Simulation summary

When PdCdKCl6 (space group C2, No. 5) is calculated with r2SCAN+rVV10, the V_zz at the K nucleus is -1.00 ×10²¹ V/m², the asymmetry parameter of the electric field gradient at K is 0.29, the K NQCC (absolute value) is 1.46 MHz, the frequency of the uppermost K NQR line is 0.738 MHz, the V_zz at the Cd nucleus is 4.40 ×10²¹ V/m² and the asymmetry parameter of the electric field gradient at Cd is 0.71.